DFT results

Ti3Co2Ni (C2/c), -0.75% uniaxial strain parallel to [001]; vdW-DF; density of electronic states g(E) within roughly 0.4 eV on either side of the Fermi level 0.744 states/eV per atom